Computed values

Ge2CO2 (space group I-4m2) / PBE+D3 / volume 12.4 Å³ per atom
VHfSSe3 (space group P3m1) / PBE+D3(BJ) / volume 21.1 Å³ per atom
BaCaTi2O6 (space group P4/mmm), P4/mmm order with 33% unlike pairs / MACE-MPA-0 (machine-learned potential) / volume 12.4 Å³ per atom
Ca$_4$Fe$_2$NiC$_5$ (space group C2/m, monoclinic) / PBE / volume 16.0 Å³ per atom